Q: What does r²SCAN on HSE06 geometries give for a N–N defect pair (N_O–N_O) in bixbyite In2O3 in Ia-3 (charge +2, spin 1, about C2 symmetry, nucleus: In with 5 O at 2.11 to 2.20 Å and 1 N at 2.47 Å, 2.47 Å from the atom with the most spin, mean of 2 alike) (remark: the isotropic part lacks core polarization)?
A: The isotropic part of the ¹¹⁵In hyperfine interaction is 74.6 MHz and the ¹¹⁵In dipolar hyperfine coupling T (A∥ = A_iso + 2T) is 9.07 MHz.